Calculated properties

Compound & Space group & Method & Result \\
\hline
Sr2Th4H13 & Pmm2 & derived from the RPA on the volume (on r2SCAN's orbitals) & theoretical density from the RPA equilibrium volume 7.45 g/cm^3 \\
SnBi & Fm-3m & r2SCAN+rVV10 & ΔH$_{f}$ 0.07 eV/atom \\
MgAl$_{2}$GeO$_{6}$ & R$\bar{3}$ & r2SCAN & density ρ 4.52 g/cm^3; E$_{coh}$ 5.74 eV/atom \\
Dy$_{2}$PdGeO$_{6}$ & P2$_{1}$/m & r2SCAN & ΔH$_{f}$ -2.56 eV/atom \\
IrTaNbO$_{7}$ & R3m & r2SCAN+rVV10 & density ρ 6.88 g/cm^3; E$_{compound}$ − E$_{competing}$ phases 329 meV atom⁻¹; E$_{coh}$ 6.35 eV/atom; Fermi-level density of states 0.31 per eV per atom \\
In2NbO5 & C2/c & r2SCAN & V/N 13.2 Å³ per atom \\
TiGe$_{3}$N$_{5}$ & Pnma & r2SCAN+rVV10 & ΔH$_{f}$ -0.54 eV/atom \\
ZrTi$_{2}$C & C2/m & r2SCAN & V/N 16.1 Å³ per atom \\